DFT results

| Crystal | Case | Functional | Remark | Core-level Zn 2p3/2 binding energy (from the vacuum level of the adsorbate-free surface, calibrated to one measured line) [eV] |
|---|---|---|---|---|
| hydroxylated wurtzite ZnO(0001) surface with 5.6 OH per nm² in bridge sites | surface Zn atom (bonded to 4 O; 1.3 Å below the adsorbate-free surface's top heavy atom; one of 3 alike) beside intact adsorbed Mo(CO)6, coverage 0.92 × 10¹⁴ cm⁻² | r2SCAN ΔSCF on r2SCAN+rVV10 geometries | its lab check passed, but had no case like this; the slab has an unscreened polarization field; the slab's own field lowers the top's lines by roughly 0.2 eV against the substrate's; its calibration, in a metal, may not carry over; a bond of the surface opens | 1024.44 |